formula; symmetry; case; functional; remark; result
inverse perovskite Sc₃InN; -; -1.2% uniaxial strain along [110]; HISS; -; calculated Eg 0.00 eV
orthorhombic WRh₂Cu; Fmmm, no. 69; -; r²SCAN; -; cell volume per atom 13.6 Å³/atom
orthorhombic LuGeNO₂; Imma, no. 74; -; HSE; -; calculated direct band gap 2.896 eV
tetragonal BaLa₂Ga₃; P4/mmm, no. 123; -; HSE; -; calculated Eg 0.00 eV
trigonal TiSnS₂Te₂; P3m1, no. 156; -; PBEsol+DMFT; -; "largest lasting magnetic moment of any d shell in the paramagnetic regime 0.093 μB; largest equal-time local magnetic moment of any d shell 1.476 μB; effective mass enhancement 1.049"
tetragonal AuAlSe₂; P4̄m2, no. 115; -; rVV10; -; lowest zone-centre optic mode frequency (negative when imaginary) -96.20 cm^-1
monoclinic SnGe₂Se₆; C2/m, no. 12; on the lattice of SnPt2Se6; r²SCAN+rVV10; -; calculated Eg 0.00 eV
hexagonal Mo₂BSn; P6₃/mmc, no. 194; -; r²SCAN+SOC; -; E_form -0.10 eV per atom
tetragonal Mg₂SnSiAs₄; I4̄, no. 82; -; GGA-PBEsol; doubtful; total (electronic + ionic) dielectric constant 13.5
rhombohedral Ti₃Mo₂; R3̄m, no. 166; -; SevenNet-0 (machine-learned potential); -; E_form -0.32 eV per atom
rhombohedral BaSrPdGa; R3m, no. 160; -; r²SCAN+rVV10; -; calculated Eg 0.00 eV
half-Heusler VCoSn; -; -; LDA; -; CBM effective mass 0.39 m0